DFT results

Neutral V_Ga (site 2 of 4) in InGa4AlSb6 (Pm, monoclinic) (simulation box of 24 atoms) was studied in DFT (r2SCAN), where its average displacement of first-nearest-neighbor atoms away from the defect site equals -0.184 angstrom and its displacement d_max of the most displaced host atom equals 0.251 angstrom.
Within hybrid DFT (HSE06), neutral Au_Zn in NiAu2Zn (P4/mmm, tetragonal) (pure-element reservoirs, 32-atom supercell) (remark: doubtful: it includes the strain energy of another functional's geometry) is found to have an E_f of 1.33 eV.
Zn_Cd in CdSnAsSb (Cc, monoclinic) (sublattice concentration 1/8) was studied in SevenNet-0 (machine-learned potential), where its ΔE_sub equals -0.09 eV.
A neutral Fe vacancy (site 2 of 3) in Hf6Fe5Ni (Immm) (24-atom cell) was studied in DFT (r2SCAN), where its average displacement of first-nearest-neighbor atoms away from the defect site equals -0.045 angstrom and its displacement d_max of the most displaced host atom equals 0.056 angstrom.